HSE run on cubic Y2O3 (Ia-3), Ni dopant on an Y site (Ni(Y)), 6-fold O-coordinated Y site, mean distance 2.28 Å, total magnetic moment 1 μB for q = 0 and 2 μB for q = -1 (remark: such values missed their lab check) finished: 1D effective phonon energy ħΩ, charge 0, 0/-1 CCD = 37 meV, relaxation energy in charge state -1, from the equilibrium geometry of charge state 0 = 1.46 eV, S (q = -1, from the q = 0 geometry) = 40, 1D effective phonon energy ħΩ, charge -1, 0/-1 CCD = 33 meV, luminescence band width at 0 K for capture of an electron by the defect with charge 0 = 0.63 eV